Simulation summary

Task: estimate the LAK on r2SCAN geometries result for an O atom (bonded to 2 Ga and 1 Zn; 3.34 Å from the defect) at an O vacancy (charge 0; the missing O was bonded to 1 Ga and 3 Zn; nearest metals Zn at 1.7 Å, Ga at 1.8 Å, Zn at 2.2 Å, Zn at 3.3 Å and Zn at 3.5 Å) in amorphous InGaZnO4 of low density (5.53 g/cm³) (remark: such values missed their lab check; a learned potential made the glass).
Answer: ¹⁷O NMR quadrupolar coupling parameter C_Q 5.17 MHz